First-principles data

Within B3LYP-D4/C-PCM, the first transition state in the aqueous cleavage of the Si-Si bond of SiF-Si at a corner of a ten-atom cage cut from silicon and capped with H, as on a (111) face (a cluster model of silicon) by acid hydrolysis with H3O⁺ (3 further explicit waters, etchant at 1 mol/L, associative path; at this point: Si-O forms and H transfer) is found to have a silicon–silicon separation along the bond to the leaving group of 2.427 angstrom, an imaginary-mode frequency νi (magnitude) of 45 cm-1, an interatomic distance r(Si-O) for the developing bond of 1.926 angstrom and an angle between the forming bond and the leaving-group bond of 84 deg.
Within B3LYP-D4/C-PCM, the second transition state in the aqueous oxidation of the Si-Si bond of SiHF2-SiH3 (a cluster model of silicon) by H2O2 with HF (3 further explicit waters, etchant at 1 mol/L, its parts already together, multistep oxidation; at this point: 2 Si-O bonds form, Si-Si breaks and O-O breaks) is found to have a silicon–silicon separation along the bond to the leaving group of 2.425 angstrom, an imaginary-mode frequency νi (magnitude) of 446 cm-1, an interatomic distance r(Si-O) for the developing bond of 2.859 angstrom and an angle between the forming bond and the leaving-group bond of 106 deg.
the third transition state in the aqueous cleavage of the Si-Si bond of Si(SiH3)F2-SiH3 (a cluster model of silicon) by OH⁻ (2 further explicit waters, etchant at 1 mol/L, associative path; at this point: H transfer) was studied in B3LYP-D4/C-PCM, where its silicon–silicon separation along the bond to the leaving group equals 4.044 angstrom and its imaginary-mode frequency νi (magnitude) equals 727 cm-1.
Within B3LYP-D4/C-PCM, the second transition state in the aqueous cleavage of the Si-Si bond of Si(OH)3-SiH2PH2 (a cluster model of phosphorus-doped silicon) by HF (3 further explicit waters, etchant at 1 mol/L, associative path; at this point: Si-Si breaks) is found to have a silicon–silicon separation along the bond to the leaving group of 3.065 angstrom and an imaginary-mode frequency νi (magnitude) of 110 cm-1.
the first transition state in the aqueous oxidation of the Si-Si bond of Si(OH)3-SiH2F (a cluster model of silicon) by H2O2 (3 further explicit waters, etchant at 1 mol/L, multistep oxidation; at this point: Si-O forms and H transfer) was studied in B3LYP-D4/C-PCM, where its silicon–silicon separation along the bond to the leaving group equals 2.347 angstrom and its imaginary-mode frequency νi (magnitude) equals 492 cm-1.
the first transition state in the aqueous cleavage of the Si-Si bond of SiF3-SiH2PH2 (a cluster model of phosphorus-doped silicon) by HF (3 further explicit waters, etchant at 1 mol/L, associative path; at this point: Si-F forms, Si-O forms and H transfer) was studied in B3LYP-D4/C-PCM, where its silicon–silicon separation along the bond to the leaving group equals 2.351 angstrom and its imaginary-mode frequency νi (magnitude) equals 171 cm-1.
TS2 for aqueous cleavage of the Si-Si bond of SiF3-SiH2OH (silicon cluster model) by HF2⁻ (3 further explicit waters, etchant at 1 mol/L, associative path; at this point: Si-F forms and H transfer) was studied in B3LYP-D4/C-PCM, where its silicon–silicon separation along the bond to the leaving group equals 2.348 angstrom, its imaginary-mode frequency νi (magnitude) equals 166 cm-1, its interatomic distance r(Si-F) for the developing bond equals 2.359 angstrom and its angle between the forming bond and the leaving-group bond equals 79 deg.
Within B3LYP-D4/C-PCM, the intermediate in the aqueous oxidation of the Si-Si bond of SiH(OH)2-SiH3 (a cluster model of silicon) by H2O2 with HCl (3 further explicit waters, etchant at 1 mol/L, its parts already together, multistep oxidation; at this point: adduct) is found to have a silicon–silicon separation along the bond to the leaving group of 2.357 angstrom.
Within B3LYP-D4/C-PCM, the first transition state in the aqueous oxidation of the Si-Si bond of Si(OH)3-Si(OH)3 (a cluster model of silicon) by HO2⁻ (3 further explicit waters, etchant at 1 mol/L, multistep oxidation; at this point: Si-O forms and H transfer) is found to have a silicon–silicon separation along the bond to the leaving group of 2.356 angstrom and an imaginary-mode frequency νi (magnitude) of 127 cm-1.
the first transition state in the aqueous cleavage of the Si-Si bond of SiH(OSiH3)2-SiH3 (a cluster model of silicon's native oxide) by HF with H3O⁺ (3 further explicit waters, etchant at 1 mol/L, its parts already together, associative path; at this point: Si-F forms and 2 H transfers) was studied in B3LYP-D4/C-PCM, where its silicon–silicon separation along the bond to the leaving group equals 2.340 angstrom, its imaginary-mode frequency νi (magnitude) equals 148 cm-1, its interatomic distance r(Si-F) for the developing bond equals 2.089 angstrom and its angle between the forming bond and the leaving-group bond equals 81 deg.
the first intermediate in the aqueous cleavage of the Si-Si bond of Si(OH)3-SiH2SiH3 (a cluster model of silicon) by F⁻ (3 further explicit waters, etchant at 1 mol/L, associative path; at this point: adduct) was studied in B3LYP-D4/C-PCM, where its silicon–silicon separation along the bond to the leaving group equals 2.355 angstrom, its d(Si–F) of the new bond equals 1.779 angstrom and its ∠(new ligand–central atom–leaving group) equals 86 deg.